DFT results

HfC (Fm-3m), Pd on C's site
functional: optB86b-vdW on r²SCAN geometries
remark: not checked against measurements
dissolution energy of Pd with bulk Pd and diamond as reference states: 4.02 eV

TaSi2 (P6222, #180), H bound to the Si vacancy, H adjacent to 2 Ta and 2 Si, including the cost of creating the Si vacancy, relative to gas-phase H2 and pure silicon
functional: PBEsol on rescaled r²SCAN geometries
remark: not checked against measurements
solution energy without ZPE correction: 2.13 eV
energy of solution corrected for zero-point vibrations using r2SCAN frequencies: 2.17 eV

Mo3Si (Pm-3n, #223), gallium substituting for molybdenum (GaMo), element-rich limits at μi = μi(pure element) or where a vacancy formation energy reaches zero, other compounds neglected
functional: r2SCAN meta-GGA
remark: not checked against measurements
Ga impurity formation energy in the Mo-rich limit, referenced to bulk Ga: 1.80 eV
Ga impurity formation energy in the Si-rich limit, referenced to bulk Ga: 1.36 eV